DFT results

DFT-PBE run on PbSiAs2 (R3m, no. 160), ultrathin sheet, N = 2 layers (remark: doubtful) finished: work function φ = 3.68 eV